We ran transition-state theory on rev-vdW-DF2//r2SCAN+rVV10 (no better than guessing on published processes) on the initial uptake of bis(cyclopentadienyl)dihydridomolybdenum after the inhibitor butanethiol (100 Pa; a layer with a one-molecule gap in each cell wherever it stays) on bare TiN(100) vs. amorphous SiO2 (4.1 OH nm⁻²) (precursor supplied at 10 Pa) (remark: this method missed its lab check on sticking probabilities; first steps on ideal surfaces, not a film's selectivity; one patch of a glass that a learned potential made; the limits are for a further step that takes 1 s or no time; the slab has a lower form; this approach missed its lab check on selectivity; uptake on SiO2 may be too high; uptake on TiN(100) is rough) and found that its lower bound on log10 of the TiN(100):SiO2 uptake-rate ratio at 150 °C is -39.6, its lower bound on log10 of the TiN(100):SiO2 uptake-rate ratio at 250 °C is -32.1, its lower bound on log10 of the TiN(100):SiO2 uptake-rate ratio at 350 °C is -25.0, its upper limit of log10 of the uptake rate on TiN(100) over that on SiO2 at 150 °C is -26.1, its upper limit of log10 of the uptake rate on TiN(100) over that on SiO2 at 250 °C is -21.2 and its upper limit of log10 of the uptake rate on TiN(100) over that on SiO2 at 350 °C is -17.9.